Computed values

Formula & Symmetry & System & Method & Remark & Result \\
\hline
2H-WS₂ & - & Na interstitial & r²SCAN+rVV10 with HSE06 band edges + a hydrogenic model with r²SCAN's band mass & a lower state may be missing & ε(0/+) − Ev 1.50 eV; Ec − ε(0/+) 0.08 eV \\
B₄C & Cm & Cu interstitial & hybrid DFT (HSE06) & a lower state may be missing; less sure for a partly filled d or f shell; the host's gap may be too narrow; this method missed its lab check & ε(-/+) − Ev 2.97 eV; Ec − ε(-/+) 0.83 eV \\
beta-Ga₂O₃ & C2/m & S dopant on an O site, 4i site, CN = 3 (Ga), mean d = 1.91 Å & r²SCAN with HSE06 band edges & the host's gap may be too narrow & ε(0/2+) − Ev 1.47 eV; Ec − ε(0/2+) 2.73 eV \\
4H-SiC & P63mc & O on C's site next to interstitial H, in its lowest form at each charge & DFT (r2SCAN) & its two charges lie on unlike sites or axes; not checked against measurements & ε(-/+) − Ev 2.51 eV; dε(+1/-1)/dP, referenced to the VBM 5 meV/GPa; ∂(E_CBM − ε(+1/-1))/∂P -3 meV/GPa \\
h-BN (monolayer, free-standing), defect: Ti_N & - & - & hybrid DFT (HSE06) & the same atoms are lower as another defect; such values missed their lab check & ε(+/2+) − Ev -0.61 eV; CTL (+2/+1) w.r.t. vacuum -7.18 eV; ε(0/+) − Ev 1.80 eV; CTL (+1/0) w.r.t. vacuum -4.77 eV; ε(-/0) − Ev 4.34 eV; CTL (0/-1) w.r.t. vacuum -2.23 eV \\
cubic diamond (C) & - & substitutional Ag & hybrid DFT (HSE06) & less sure for a partly filled d or f shell; the host's gap may be too narrow & ε(+/2+) − Ev 0.38 eV; Ec − ε(+/2+) 4.92 eV; ε(0/+) − Ev 1.42 eV; Ec − ε(0/+) 3.88 eV; ε(-/0) − Ev 3.37 eV; Ec − ε(-/0) 1.92 eV \\
low quartz (SiO₂) & - & Cu dopant on a Si site, most stable geometry for each charge state & DFT (r2SCAN) & not checked against measurements & ε(2-/-) − Ev 4.05 eV; dε(-1/-2)/dP, referenced to the VBM 25 meV/GPa; ∂(E_CBM − ε(-1/-2))/∂P 68 meV/GPa \\
Cu2O & Pn-3m & interstitial Fe & hybrid DFT (HSE06) & a lower state may be missing; spin-orbit coupling matters here, and is left out; less sure for a partly filled d or f shell; the guest may have taken a host atom's site; this method missed its lab check & ε(+/2+) − Ev 0.53 eV; Ec − ε(+/2+) 1.50 eV \\
alpha-Al2O3 & R-3c & interstitial Ru, net spin 1 μB at charge +1 and 2 μB at charge 0 & HISS & the spin is unsure; this method missed its lab check & ε(0/+) − Ev 7.00 eV; Ec − ε(0/+) 2.44 eV \\
nitrogen substituting for oxygen in amorphous indium gallium oxide with In:Ga = 1:1 & - & O site originally coordinated by two Ga at 1.88 and 1.90 Å and one In at 2.18 Å & DFT (r2SCAN) & a learned potential made the glass; not checked against measurements, and a related check on crystals missed; one site in one model; may include the glass's own relaxation & ε(-/+) − Ev 0.94 eV \\
ferroelectric LiTaO₃ & - & N interstitial & r²SCAN with HSE06 band edges & a lower state may be missing; the host's gap is unsure & ε(2+/3+) − Ev 2.15 eV; Ec − ε(2+/3+) 3.28 eV; ε(0/2+) − Ev 2.49 eV; Ec − ε(0/2+) 2.95 eV; ε(-/0) − Ev 3.30 eV; Ec − ε(-/0) 2.13 eV \\
N_W defect in a free-standing WSi₂N₄ monolayer & - & - & hybrid DFT (HSE06) & a charge is only barely stable; such values missed their lab check & ε(2-/-) − Ev 2.57 eV; Ec − ε(2-/-) 0.06 eV; CTL (-1/-2) w.r.t. vacuum -2.91 eV \\
Ge on Mo's site in free-standing monolayer 2H-MoS2 & - & - & r²SCAN+rVV10 with spin–orbit coupling & such values missed their lab check & ε(2-/-) − Ev 1.79 eV; Ec − ε(2-/-) -0.06 eV; CTL (-1/-2) w.r.t. vacuum -4.34 eV \\
InGaZnO₄ & P2/m & Ag dopant on a Ga site, ordered cation arrangement, net magnetization 1 μB (q = +1), 0 μB (q = 0) & DFT (r2SCAN) & one charge would lose its carrier to a band; depends on the cell's size; this method missed its lab check & ε(0/+) − Ev -0.12 eV; Ec − ε(0/+) 1.91 eV \\
β-Si₃N₄ & - & Ag interstitial, μ_tot(q = 0) = 1 μB, μ_tot(q = -1) = 0 μB & DFT (r2SCAN) & this method missed its lab check & ε(-/0) − Ev 3.97 eV; Ec − ε(-/0) 1.02 eV \\
GaN & - & Au dopant on a Ga site, μ_tot(q = +1) = 3 μB, μ_tot(q = 0) = 2 μB & HISS & this method missed its lab check & ε(0/+) − Ev 1.11 eV; Ec − ε(0/+) 2.95 eV \\
Pb₂ZrTiO₆ & R3m & Ru dopant on a Ti site & hybrid DFT (HSE06) & less sure for a partly filled d or f shell; a charge may not be stable; the carriers may be the host's own; the host's gap is unsure & ε(4-/2-) − Ev 3.86 eV; Ec − ε(4-/2-) 0.07 eV \\
m-HfO₂ & - & Ir dopant on a Hf site & hybrid DFT (HSE06) & spin-orbit coupling matters here, and is left out; less sure for a partly filled d or f shell; the host's gap may be too narrow & ε(+/2+) − Ev 0.83 eV; Ec − ε(+/2+) 4.85 eV; ε(0/+) − Ev 1.64 eV; Ec − ε(0/+) 4.04 eV; ε(-/0) − Ev 2.60 eV; Ec − ε(-/0) 3.09 eV \\
InAl₃P₄ & P4̄3m & Ag dopant on an Al site, atomically ordered alloy & r²SCAN with HSE06 band edges & less sure for a partly filled d or f shell; may be too deep; the host's gap may be too narrow & ε(0/+) − Ev 0.33 eV; Ec − ε(0/+) 2.08 eV \\
C-for-Se substitution in suspended single-layer GeSe with puckered (phosphorene-like) structure & - & - & r²SCAN+rVV10 with spin–orbit coupling & an unsure charge correction; such values missed their lab check & ε(+/2+) − Ev -0.50 eV; Ec − ε(+/2+) 2.06 eV; CTL (+2/+1) w.r.t. vacuum -5.47 eV \\
an extra Rh atom in amorphous Al2O3 & - & mean over cells' lowest sites & r²SCAN+rVV10 on r²SCAN geometries & not checked against measurements; a learned potential made the glass & ε(2+/3+) − Ev 0.57 eV; ε(+/2+) − Ev 1.44 eV; ε(0/+) − Ev 2.51 eV; ε(-/0) − Ev 2.91 eV \\
AlN & - & B dopant on a N site & hybrid DFT (HSE06) & the host's gap may be too narrow & ε(3+/4+) − Ev 1.34 eV; Ec − ε(3+/4+) 4.26 eV; ε(0/+) − Ev 2.00 eV; Ec − ε(0/+) 3.60 eV; ε(-/0) − Ev 2.85 eV; Ec − ε(-/0) 2.75 eV \\
an adatom of W on free-standing monolayer WSe2 (2H) under 2% biaxial tension & - & - & hybrid DFT (HSE06) & the same atoms are lower as another defect; such values missed their lab check & ε(0/+) − Ev 0.40 eV; Ec − ε(0/+) 1.39 eV; CTL (+1/0) w.r.t. vacuum -5.16 eV; ε(-/0) − Ev 1.47 eV; Ec − ε(-/0) 0.32 eV; CTL (0/-1) w.r.t. vacuum -4.09 eV \\
Si_Mo in free-standing monolayer 2H-MoSe₂ & - & - & hybrid DFT (HSE06) & such values missed their lab check & ε(-/0) − Ev 1.11 eV; Ec − ε(-/0) 0.86 eV; CTL (0/-1) w.r.t. vacuum -4.61 eV \\